Computed values

Within PBEsol (partly with r2SCAN force constants) + T-matrix and Boltzmann transport, a substitutional rhodium atom in silicon-I (neutral, 1 unpaired electron) (remark: the same calculation in r2SCAN missed its lab check; leaves out scattering by the defect's spin or reorientation; rough, as its electronic state depends on the k-points) is found to have a threshold defect concentration (lowering the lattice thermal conductivity at 300 K by 10%) of 1.1e+18 cm⁻³ and a threshold defect concentration (lowering the lattice thermal conductivity at 300 K by 50%) of 3.4e+19 cm⁻³. A substitutional palladium impurity at the carbon site in 4H-silicon carbide (P63mc) (4H polytype, hexagonal (h) C site, neutral, averaged over directions) was studied in PBEsol (partly with r2SCAN force constants) + T-matrix and Boltzmann transport (remark: the same calculation in r2SCAN missed its lab check; from a small supercell, whose images affect the defect strongly), where its threshold defect concentration (lowering the lattice thermal conductivity at 300 K by 10%) equals 1e+18 cm⁻³ and its threshold defect concentration (lowering the lattice thermal conductivity at 300 K by 50%) equals 2.6e+19 cm⁻³. A substitutional barium atom in carbon (Fd-3m) (charge -2, no free-carrier scattering) was studied in r2SCAN + T-matrix and Boltzmann transport (remark: this method missed its lab check on dopants that give free carriers), where its threshold defect concentration (lowering the lattice thermal conductivity at 300 K by 10%) equals 1.1e+18 cm⁻³ and its threshold defect concentration (lowering the lattice thermal conductivity at 300 K by 50%) equals 1.4e+19 cm⁻³. An interstitial oxygen atom in wurtzite indium(III) nitride (P63mc) (charge +1, 1 unpaired electron, no free-carrier scattering, averaged over directions) was studied in HSE06 (partly with r2SCAN force constants) + T-matrix and Boltzmann transport (remark: the same calculation in r2SCAN missed its lab check on dopants that give free carriers; the defect's scattering is probably a little low; leaves out scattering by the defect's spin or reorientation; from a small supercell, whose images affect the defect strongly; rough, as an atom is too loosely held to be harmonic), where its threshold defect concentration (lowering the lattice thermal conductivity at 300 K by 10%) equals 7.1e+18 cm⁻³ and its threshold defect concentration (lowering the lattice thermal conductivity at 300 K by 50%) equals 9.8e+19 cm⁻³.